DFT results

Calculations on the (11-20) surface of GaAlPSb [R3m] (8.3 Å film) with GGA-PBE yield an average nearest-neighbor distance ⟨d_NN⟩ of 2.448 Å, a film thickness (nucleus to nucleus) of 7.328 Å and a minimum nearest-neighbour distance of 2.348 Å.
With HSE06 hybrid DFT, we obtain for an isolated sheet of Bi2 Ge1 Te4 [R3m] (1 layer) (remark: doubtful) an electron affinity of 4.3 eV.
With PBE+D3(BJ), we obtain for a sheet of In2SSe2 [Cm] (2 layers) an average nearest-neighbor distance ⟨d_NN⟩ of 2.589 Å, a thickness between the outermost atoms of 15.83 Å and a mean interlayer distance of 9.355 Å.
With GGA-PBE, we obtain for Cd1 Mn2 S4 [Fd-3m] (remark: not the ground state) a density of states within about 0.4 eV of the Fermi energy of 0.522 states/eV per atom, a DOS spin polarization near E_F of 64.46 % and a largest on-site spin moment of 3.745 Bohr magnetons.
Calculations on Fe3 Ni2 [C2/m] with EAM (force field) yield a lowest zone-center optical phonon frequency (negative if imaginary) of 149.6 cm⁻¹.
With r2SCAN meta-GGA, we obtain for a (110) slab of B1 lead(II) selenide (6.6 Å film) a γ_surf of 0.6 J m-2.
Calculations on C substituting for N (next to 6 Hf) in Hf2Ti3N5 [R-3m] (20% C) with optB86b-vdW yield a density of states within about 0.4 eV of the Fermi energy of 0.377 states/eV per atom.
Calculations on Bi_{Sn} (site 1 of 2) in C1 Ge5 Si4 Sn2 [P1] (1 in 4) with WC yield a density of states within about 0.4 eV of the Fermi energy of 0.154 states/eV per atom.
With PBE+D3, we obtain for neutral V_{Zn} (site 4 of 5) in Mg1 S3 Se3 Zn5 [P3m1] (36-atom cell, from the pure elements) (remark: doubtful: it includes the strain energy of another functional's geometry) an E_f of 3.5 eV.
With GGA-PBE, we obtain for a (010) slab of Al2 Cu1 Ni1 [Cm] (8.7 Å film) an average nearest-neighbor distance ⟨d_NN⟩ of 2.458 Å, a film thickness (nucleus to nucleus) of 7.400 Å and a minimum nearest-neighbour distance of 2.361 Å.
With r2SCAN meta-GGA, we obtain for a (11-20) slab of As1 Ga1 In2 Sb2 [P3m1] (4.4 Å film) an electron affinity of 3.7 eV.
Calculations on a (110) slab of Mo1 Si4 W1 [C2/m] (5.9 Å film) with GGA-PBEsol yield a γ_surf of 2.5 J m-2.
With HSE06@PBE, we obtain for the (010) surface of HfZrO4 [Pc] (5.0 Å film) an ionization energy of 8.4 eV.
Calculations on neutral V_{Si} (next to 3 Si and 1 Sn) in C1 Si6 Sn1 [R3m] (32-atom cell) with vdW-DF-cx yield a density of states within about 0.4 eV of the Fermi energy of 0.242 states/eV per atom.
Calculations on a neutral Ti vacancy (site 6 of 8) in Ti2SiGe [Pm] (32-atom cell, from the pure elements) with r2SCAN meta-GGA (remark: doubtful: it includes the strain energy of another functional's geometry) yield an E_f of 1.6 eV.
Calculations on Mo_{Ti} in Hf1 N3 Ti1 Zr1 [P3m1] (under +3% of biaxial strain in the (0001) plane, 1 in 4) with DFT-LDA (remark: doubtful: it includes the strain energy of another functional's geometry) yield an energy of substitution of 2.7 eV.
Calculations on Al1 Ga2 In1 O6 [R3] with GGA-PBEsol yield a K_0 of 205 GPa.
With MACE-MPA-0 (machine-learned potential), we obtain for a (11-20) slab of Cd1 Li1 O2 [R-3m] (9.6 Å film) a γ_surf of 0.8 J m-2.
Calculations on the (001) surface of LuNi4P2 [P42/mnm] (7.1 Å film) with GGA-PBEsol yield a workfunction of 4.5 eV.
With DFT-LDA, we obtain for Hf1 N6 Ti5 [C2/m] a minimum nearest-neighbour distance of 2.062 Å.
With PET-OMat-S (machine-learned potential), we obtain for a sheet of 2H-LaBr2 [P63/mmc] (1 layer) (remark: doubtful: it includes the strain energy of another functional's geometry) a ΔE_f of -1.9 eV/atom.
With GGA-PBEsol, we obtain for a (110) slab of lead dichloride [Fm-3m] (7.3 Å film) a γ_surf of 0.2 J m-2.
With GGA-PBEsol, we obtain for a (10-10) slab of Al1 Mg1 [R-3m] (7.0 Å film) a density of states within about 0.2 eV of the Fermi energy of 0.469 states/eV per atom.
With GGA-PBEsol, we obtain for a neutral As vacancy in a sheet of TiAsCl (36-atom cell) a thickness between the outermost atoms of 3.094 Å, a mean radial shift ⟨Δr⟩ of the defect's first neighbours (negative if inward) of 0.177 Å and a maximum displacement of a host atom from its unrelaxed position of 0.178 Å.